Simulation summary

Task: estimate the HSE06 result for EuMgH₄ in #36.
Answer: theoretical energy band gap 1.6 eV

Task: estimate the HSE06 result for Pb₃V₄O₃F₁₉ in #9.
Answer: theoretical energy band gap 3.4 eV